We ran r2SCAN+rVV10 on a surface W atom (bonded to 10 W, and to C of the adsorbate; level with the adsorbate-free surface's top heavy atom) beside intact adsorbed CF3COOH on clean W(110) surface (θ = 0.88 nm⁻²) and found that its d$_{min}$(W–W) is 2.69 Å, its d$_{max}$(W–W) is 3.33 Å and its length of the W-C bond to the adsorbed species is 2.20 Å.